First-principles data

With ωB97X-D3(BJ), we obtain for the gas-phase protolysis MoH2(EtCp)2 + N2H4 → MoH2(NH2NH)(EtCp) + EtCpH (EtCpH: 1-ethylcyclopentadiene) a Mo-C distance (reacting bond in the first reactant) of 2.22 Å, a Mo-C Mayer bond order (reacting bond in the first reactant) of 2.37, a Hirshfeld charge on the Mo in the first reactant of 0.35 e, a H-N distance (reacting bond in the second reactant) of 1.02 Å and a H-N Mayer bond order (reacting bond in the second reactant) of 0.99.